Calculated properties

Q: What does PBEsol give for the neutral $\mathrm{H_{i}}$ defect in tetragonal tungsten silicide (space group I4/mmm) (27-atom host supercell, W-rich regime)?
A: The formation energy is 1.45 eV.

Task: estimate the revPBE result for the neutral $\mathrm{Zr_{Ti}}$ defect in Ti$_2$ZrN$_3$ (space group P$\bar{3}$m1) (24-atom supercell, referenced to the pure elements) (remark: doubtful: it includes the strain energy of another functional's geometry).
Answer: formation energy 0.40 eV

Task: estimate the PBEsol result for a neutral Ge-on-Si antisite (site 1 of 2) in Si3GeO8 (space group C2) (24-atom cell, from the pure elements).
Answer: formation energy 3.47 eV

Q: What does LAK give for the neutral $\mathrm{V_{Ta}}$ defect in Ta$_3$HfC$_4$ (space group Pm$\bar{3}$m) (32-atom supercell, referenced to the pure elements) (remark: doubtful: it includes the strain energy of another functional's geometry)?
A: The formation energy is 3.88 eV.

Q: What does PET-MAD-S 1.6 (machine-learned potential) give for a neutral S vacancy (next to 4 N, 2 S, 2 Se and 5 Ta) in Ta4N4SeS3 (space group I4mm) (24-atom cell, from the pure elements)?
A: The formation energy is 0.67 eV.

Task: estimate the PET-OMAD-S (machine-learned potential) result for the neutral $\mathrm{V_{Al}}$ defect (next to 8 Al, 2 Nb and 2 Ti) in Al$_6$NbTi (space group C2/m) (24-atom supercell, referenced to the pure elements).
Answer: formation energy 2.19 eV

Q: What does PBE+D3 give for the neutral $\mathrm{Sb_{Bi}}$ defect (site 2 of 4) in Bi$_2$SbTe$_3$ (space group P3m1) (36-atom supercell, referenced to the pure elements) (remark: doubtful: it includes the strain energy of another functional's geometry)?
A: The formation energy is 0.19 eV.

Task: estimate the PBEsol result for a neutral P interstitial in wurtzite AlP (space group P63mc) (36-atom cell, Al-rich).
Answer: formation energy 3.98 eV

Task: estimate the PBEsol result for the neutral $\mathrm{V_{Ti}}$ defect (site 2 of 2) in Ti$_3$Hf$_2$CN$_4$ (space group R$\bar{3}$m) (40-atom supercell, referenced to the pure elements).
Answer: formation energy 4.03 eV

Task: estimate the PBEsol result for the neutral $\mathrm{V_{Pd}}$ defect in PdSeS (space group Pca2$_1$) (24-atom supercell, referenced to the pure elements).
Answer: formation energy 1.50 eV

Q: What does PBE give for the neutral $\mathrm{N_{i}}$ defect in tungsten hemiboride (space group I4/mcm) ((001) biaxial strain ε = -2%, 24-atom cell, B-rich limit)?
A: The formation energy is 2.74 eV.

Q: What does SevenNet-0 (machine-learned potential) give for a neutral O vacancy (site 2 of 6) in InGaAl2O6 (space group Cm) (30-atom cell, from the pure elements) (remark: doubtful: it relaxed to a cell whose proportions differ from the given one's by over 8%)?
A: The formation energy is 6.42 eV.